r²SCAN run on Ti3Ta2NbRu6 intermetallic (P-3m1), neutral tantalum antisite on the ruthenium site (next to 4 Ta and 4 Ti), supercell of 36 atoms finished: DOS near EF (about ±0.4 eV) = 0.765 states/eV per atom
HSE06 run on Nb4Ta2As3P3 (Cm) finished: DOS near EF (about ±0.4 eV) = 0.170 states/eV per atom